Calculated properties

With r2SCAN, we obtain for an interstitial Mo atom in sp²-bonded a-BN (charge +1, Fermi level at mid-gap, mean over cells' lowest sites) (remark: not checked against measurements; the glass is a bond-switching model; the glass settled further in some cells) a solution energy with bulk molybdenum as the reference state of 2.63 eV and a solution energy relative to an isolated Mo atom of -2.99 eV.
Calculations on a Cu<sub>Zn</sub>-S<sub>O</sub> pair in wurtzite zinc oxide (charge +2, spin 1/2, about C1 symmetry, nucleus: O with 1 S at 1.65 Å and 2 Zn at 2.06 to 2.07 Å, 2.7 Å from the atom with the most spin) with r²SCAN on HSE06 geometries (remark: in a test radical the isotropic part was over 25% off the all-electron value) yield a ¹⁷O isotropic hyperfine coupling constant of -2.57 MHz and an electron–nuclear dipolar coupling constant T for ¹⁷O (A∥ = A<sub>iso</sub> + 2T) of -6.51 MHz.
With PBE0-D4//rev-vdW-DF2, we obtain for gaseous Al2(C11H23NO3)2(Me)2 in the saturated vapor over solid Al2(C11H23NO3)2(Me)2 (C11H23NO3 has SMILES COCCN(CC(C)(C)[O-])CC(C)(C)[O-]) (molecular crystal, space group P-1, 1 formula unit per primitive cell) (remark: the same calculation in rev-vdW-DF2 missed its lab check on differences between like compounds; melting and decomposition are ignored; this method overstates metal-organics' vapor pressures, on average over tenfold) an equilibrium mole fraction at the temperature corresponding to a vapor pressure of 1 mmHg of 1.
With ωB97M-V//ωB97X-D3(BJ), we obtain for the initial complex formed between CuI and CH<sub>3</sub>CH<sub>2</sub>I in the gas phase before the oxidative-addition step that yields Cu(C<sub>2</sub>H<sub>5</sub>)I<sub>2</sub> (singlet) (remark: not checked against measurements) a 298 K enthalpy referenced to the isolated reactants of -104.9 kJ mol⁻¹.
Calculations on a SH-treated Si dangling bond (N3 back-bonded) near the Si<sub>3</sub>N<sub>4</sub>/GaN interface on the polar faces (1.0 Å into the amorphous Si3N4 from interface 2, the N face, (000-1), of GaN against Si3N4) with HISS (remark: one site in one model; a metastable level in HSE06; the glass itself may hold the carrier; a lower structure may be missing; the passivant also bonds to other atoms; the passivant doesn't stay bonded at the defect; the defect moves or rebonds away from this site; the same calculation in HSE06 missed its lab check) yield a defect transition level (+3/+2) above E<sub>V</sub> of GaN of 0.71 eV.
With LAK on r²SCAN geometries, we obtain for an O atom (bonded to 3 In and 1 Zn; 2.47 Å from the defect) at two interstitial H from a split H2 (charge 0; as one H on metal and a hydroxyl; the metals nearest to either H are Zn at 1.7 Å, Zn at 1.8 Å, In at 2.7 Å, Zn at 2.7 Å and Zn at 2.7 Å) in amorphous 5:1:6 indium-gallium-zinc oxide (remark: such values missed their lab check; a learned potential made the glass) an oxygen-17 quadrupolar coupling C_Q of 3.05 MHz.
With r2SCAN, we obtain for an O atom (bonded to 1 In and 2 Ga at 1.88 to 2.07 Å) in amorphous In-Ga oxide (In:Ga = 1:5) (defect-free, quenched sample 8) (remark: such values missed their lab check; a learned potential made the glass) an oxygen-17 quadrupolar coupling C_Q of 4.06 MHz and an EFG asymmetry parameter η of 0.37.
With LDA, we obtain for wurtzite-type GaN containing 8.33 at.% substitutional phosphorus on an anion basis (stress-free, Ga48P4N44 cell) (remark: not checked against measurements) a thickness-extensional coupling factor squared, k_t² of 1.4 %.
Calculations on copper impurity atoms dissolved in rhodium silicide (Pnma, #62) (rich limits set by the pure elements or spontaneous vacancies, ignoring other compounds) with RPBE on r²SCAN geometries (remark: the same calculation in r2SCAN missed its lab check; this route is in doubt) yield a Q (V_Rh mechanism, equilibrium, Rh-rich, from the most stable site) of 5.89 eV and a Si-rich equilibrium activation enthalpy of diffusion via V_Rh, with its most stable site as the zero of energy of 3.50 eV.
With RPBE ΔSCF on r²SCAN+rVV10 geometries, we obtain for an N atom (bonded to 2 C and Si, and to Ta of the surface; one of 2 alike) of intact adsorbed SiH2(NEt2)2 on TaN(100) (cubic, clean, distorted) (coverage 0.65 per nm²) (remark: not checked against measurements; the thin slab distorts; the surface is metastable, as it has a lower form; the slab is probably too thin, so it may be 0.4 eV off; the hole is probably overscreened in this small cell) a core-level N 1s binding-energy shift (relative to N bonded to 2 C and Si in gaseous SiH2(NEt2)2, after adding the adsorbate-free surface's work function) of -0.44 eV.
Calculations on a La<sub>Zr</sub>-H<sub>i</sub> pair in monoclinic zirconia (P2<sub>1</sub>/c, #14) (charge 0, atom: Zr with 7 O at 2.12 to 2.20 Å and 1 H at 2.32 Å, 2.3 Å from the defect) with HSE06 ΔSCF on r²SCAN geometries (remark: such values missed their lab check, which had only other elements) yield a Zr 3d core-level shift relative to the perfect crystal of 0.20 eV.
Calculations on F-doped amorphous Ga-Zn-O (one F_O, Ga:Zn = 5:1) (at an O site originally bonded to Ga at 1.79 Å, Ga at 1.88 Å, Ga at 1.91 Å) with HISS (remark: a learned potential made the glass; not checked against measurements; one site in one model; one of its charges may have a lower form; it settled at another place or with other bonds) yield a transition level (+/-) below E<sub>c</sub> of 0.71 eV.
Calculations on the etch step (*O)SiF3 + F(g) → *O• + SiF4(g) (F• breaking the last Si-O back bond, from the Si side; once the site has reacted with 1 HF) on SiO<sub>2</sub>(0001) (α-quartz) bearing 9.7 F nm⁻² (1.44 nm² cell) with HSE06-D3(BJ)//r²SCAN+rVV10 (remark: not checked against measurements) yield an initial-state adsorption energy E<sub>ads</sub> (negative values indicate binding) of -0.01 eV, a reaction energy at infinite separation of both reactants and products of -0.50 eV, an energy of the adsorbed products relative to the separated reactants, before desorption of -0.89 eV and a desorption energy of the gaseous reaction product of 0.38 eV.
Calculations on Ir<sub>Ga</sub> in zinc-blende gallium arsenide (net spin 1 μB at charge +1 and 2 μB at charge 0) with DD-r²SCAN (remark: the spin is unsure) yield a donor level (+/0) above E<sub>v</sub> of 0.54 eV and a donor level (+/0) below E<sub>c</sub> of 0.80 eV.
With r2SCAN, we obtain for CuPd (Pm-3m) (in shear on (110) along [1-11], other stresses relaxed) (remark: not checked against measurements; so low a stress is rough, and there may be a later peak; in r2SCAN an instability sets in before the peak) an engineering shear strain γ at the ideal shear strength of 11.4 %.
With HSE06, we obtain for a vacancy of In beside an adatom of H in free-standing monolayer InSe (remark: not checked against measurements) a neutral-state formation energy with gaseous H<sub>2</sub> and solid indium as the reference phases of 2.08 eV.